DFT results

GeAs₂STe₃, isolated sheet / DFT (r2SCAN) (remark: doubtful) / electron affinity 4.7 eV
MgAg₂SiTe₄ (space group Ama2, #40) / PBEsol+D3(BJ) (remark: doubtful: it includes the strain energy of another functional's geometry) / energy relative to the I-4 order 96.08 meV/atom